Simulation summary

TlGaTeSe (P4/mbm) was studied in DFT-PBE (remark: doubtful: it includes the strain energy of another functional's geometry), where its ΔE relative to the Ima2 configuration equals -4.674 meV/atom.